| formula | space group | case | theory | result |
|---|---|---|---|---|
| ZnBi2O6 | P-31m, No. 162 | (11-20) slab, d_slab = 8.2 Å | r2SCAN+D3(BJ) | γ_surf 1.2 J/m² |
| Ca2Ir2Ni | Immm, No. 71 | (100) slab, d_slab = 8.7 Å | r²SCAN | average nearest-neighbor distance 2.637 Å; vertical distance between the film's topmost and bottommost nuclei 6.936 Å; minimum nearest-neighbour distance 2.396 Å |